Simulation summary

* W₃MoO₁₂ in I4mm, #107, +2% biaxial strain in the (110) plane: HSE06 theoretical band gap 1.44 eV
* PtCuPTe2 in Cmc21: r²SCAN theoretical band gap 0.00 eV
* α-niobium dioxide: DD-r²SCANH theoretical band gap 1.42 eV [lab value: band gap 0.88 eV]
* Sr₄PBiS in I4mm, #107, at 2 GPa: HSE06 theoretical band gap 1.19 eV
* C₁₀H₆In₂F₄N₄ in C2/m, #12: HSE06+D3 theoretical band gap 4.44 eV
* ZrW₄Se₁₀ in P3̄m1, #164: r²SCAN+rVV10 theoretical band gap 0.00 eV
* HfZrSiP in P6̄m2, #187: HISS theoretical band gap 0.00 eV
* Fe₂Co in P3̄m1, #164, +2.4% biaxial strain in the (0001) plane: r²SCAN theoretical band gap 0.00 eV
* MgZn₆S₆Se in R3m, #160: SG4 theoretical band gap 1.50 eV
* PbCdSe2 in P3m1: HSE06@PBE theoretical band gap 1.50 eV
* AgBC₄PN₃ in R3m, #160, +1.2% uniaxial strain along [11-20]: HSE06 theoretical band gap 5.07 eV
* MoPd4 in I4/m: LDA (VWN) theoretical band gap 0.00 eV
* Mg₂Cd₂TeSe₃ in Cm, #8: revM06 theoretical band gap 3.64 eV
* Sn₆Pb₅Si₅ in P3m1, #156: HSE06 theoretical band gap 0.00 eV
* InAl4AsPSb3 in P1: HSE06 theoretical band gap 1.41 eV
* YPb₂ in I4₁/amd, #141: HSE06 theoretical band gap 0.00 eV
* romarchite (tin monoxide), -1.2% uniaxial strain along [110]: rSCAN theoretical band gap 0.00 eV [lab value: unstrained SnO (P4/nmm): band gap 0.7 eV (indirect, optical absorption)]
* Zr2Mo2CrC5 in R3m, +2% uniaxial strain along [0001]: PBEsol theoretical band gap 0.00 eV
* Rh₃NiGa₂ in P3̄m1, #164, -2% uniaxial strain along [1-100]: PBEsol+DMFT theoretical band gap 0.00 eV
* RbRhS₂ in R3̄m, #166: r²SCANh theoretical band gap 1.96 eV
* SrMgSn₂Se₄ in Cmmm, #65, +1.5% biaxial strain in the (100) plane: HSE06 theoretical band gap 0.00 eV
* α-tin, +4.5% shear strain between [001] and [110]: HSE12s theoretical band gap 0.00 eV [lab value: unstrained Sn (α (gray tin), Fd-3m): band gap 0.0 eV (zero-gap)]
* CdHgS2 in Pna21, -0.75% biaxial strain in the (001) plane: PBEsol+D3(BJ) theoretical band gap 0.23 eV
* Cu₂C₃S₃ in P1̄, #2, at 12 GPa: HSE06 theoretical band gap 0.00 eV